| crystal | symmetry | case | functional | remark | ΔE_sub [eV] |
|---|---|---|---|---|---|
| zirconium titanium selenide ZrTiSe₄ | P2/m | Bi_Ti, 1 in every 4 substituted | DFT (LDA) | doubtful: it includes the strain energy of another functional's geometry | 3.3 |
| gold thallium sulfide AuTlS₂ | P4/mbm | Co_Au, 1 in every 8 substituted | r2SCAN+rVV10 | - | -0.4 |
| barium gold gallium antimonide Ba₂Au₄Ga₃Sb | P-4m2 | Ge_Sb, 1 in every 4 substituted | DFT-HSE06 | - | 0.3 |
| Ba3SnO | Imma | N substituting for O, 1 in 6 | DFT-HSE06 | - | 4.4 |
| Sc₃Zr intermetallic | C2/m | Ti_Sc (site 1 of 3), 1 in every 24 substituted | DFT-PBEsol | - | 0.2 |
| palladium telluride PdTe | R-3m | Se_Te, 1 in every 14 substituted | DFT (LDA) | doubtful: it includes the strain energy of another functional's geometry | 0.2 |
| A15 Nb₃Ge | - | Rh_Ge, 1 in every 8 substituted | DFT-r2SCAN | - | 0.0 |
| palladium bismuth sulfide Pd₃Bi₂S₂ | C2/m | Ni_Pd (site 2 of 3), 1 in every 12 substituted | DFT-r2SCAN | - | 0.2 |
| lanthanum scandium palladium oxide La₂ScPdO₆ | C2/m | F_O (4-fold site), 1 in every 18 substituted | DFT-PBEsol | - | -0.8 |
| HfPd₉Sn₂ intermetallic | P4/mmm | Bi_Sn, 1 in every 4 substituted | DFT-HSE06 | - | 1.1 |
| magnesium manganese phosphide MgMnP | P4/nmm | Ag_Mg, 1 in every 8 substituted | DFT-HSE06 | doubtful | 0.9 |
| Ra3Mg2Sb4 | C2/m | Bi substituting for Sb (3-fold site), 1 in 16 | DFT-HSE06 | - | 0.3 |
| scandium niobium germanide Sc₂Nb₃Ge₃ | Amm2 | As_Ge (site 2 of 4), 1 in every 12 substituted | r2SCAN-L | doubtful: it includes the strain energy of another functional's geometry | -0.5 |
| Sr3Fe2O7 | I4/mmm | N substituting for O (site 1 of 3), 1 in 28 | DFT-PBEsol | - | 4.0 |
| Nb5Si3 | Fmmm | Sr substituting for Nb (site 1 of 3), 1 in 20 | DFT-r2SCAN | - | 5.3 |
| SiC | P3m1 | Se_C (site 5 of 5), 1 in every 20 substituted | DFT-PBEsol | - | 3.5 |